Ni(VO)2(PO4)2 [P21/c]
functional: r2SCAN+U
C44: 74.2 GPa
C55: 51.6 GPa
C66: 65.6 GPa
C15: 16.9 GPa
C25: 1.0 GPa
C35: 1.4 GPa

CuGeTeO6 [C2/c]
functional: r2SCAN
C44: 40.1 GPa
C55: 19.1 GPa
C66: 68.9 GPa
C15: -17.7 GPa
C25: 15.9 GPa
C35: 5.1 GPa

SrMnIrO6 [P312]
functional: r2SCAN+U
C11: 223 GPa
C12: 106 GPa
C13: 66.6 GPa
C33: 118 GPa
C44: 43.3 GPa
C15: -16.5 GPa

C12H24MnN10O10 [P-1]
functional: r2SCAN+rVV10
C11: 24.2 GPa
C12: 17.8 GPa
C13: 13.0 GPa
C22: 29.7 GPa
C23: 19.6 GPa
C33: 67.7 GPa

EuBi2 [I41/amd]
functional: r2SCAN+rVV10
C11: 76.9 GPa
C12: 39.8 GPa
C13: 28.4 GPa
C33: 58.6 GPa
C44: 23.7 GPa
C66: 38.9 GPa

Sc2CrHfS6 [R3]
functional: r2SCAN
C11: 127 GPa
C12: 59.9 GPa
C13: 58.2 GPa
C33: 134 GPa
C44: 38.9 GPa
C14: -2.3 GPa

Cu6Ag [I4/mmm]
functional: r2SCAN
C11: 218 GPa
C12: 95.3 GPa
C13: 140 GPa
C33: 164 GPa
C44: 80.5 GPa
C66: 41.1 GPa

CrSn(BO3)2 [P-1]
functional: r2SCAN+U
C44: 53.6 GPa
C55: 64.8 GPa
C66: 104 GPa
C14: -29.8 GPa
C15: 5.1 GPa
C16: 16.0 GPa

Zr3IrS [Cmcm]
functional: r2SCAN
C44: 68.7 GPa
C55: 73.2 GPa
C66: 83.3 GPa

beta-AgGaO2
functional: r2SCAN
C11: 115 GPa
C12: 98.4 GPa
C13: 101 GPa
C22: 183 GPa
C23: 109 GPa
C33: 136 GPa

Sc2TiTe4 [C2/m]
functional: r2SCAN+rVV10
C44: 26.0 GPa
C55: 25.7 GPa
C66: 42.2 GPa
C15: -4.4 GPa
C25: 1.1 GPa
C35: 5.1 GPa

CoRhGe2 [Pmc21]
functional: r2SCAN
C44: 118 GPa
C55: 113 GPa
C66: 96.9 GPa

Fe4AlGe [Pmc21]
functional: r2SCAN
C11: 223 GPa
C12: 129 GPa
C13: 97.0 GPa
C22: 291 GPa
C23: 45.1 GPa
C33: 294 GPa

C9H17NO4 [P21]
functional: r2SCAN+rVV10
C46: -0.2 GPa

Gd2Au2Sn [P4/mbm]
functional: r2SCAN
C11: 123 GPa
C12: 72.5 GPa
C13: 68.8 GPa
C33: 119 GPa
C44: 42.4 GPa
C66: 39.0 GPa

Mn3In2F8 [C2/m]
functional: r2SCAN+U+rVV10
C46: -3.1 GPa